Q: What does AM05 give for Hg2Zn2SeTe3 in P-4m2 (remark: doubtful: the gap is so narrow that the bands may be crossed or inverted)?
A: The calculated band gap is 0.07 eV.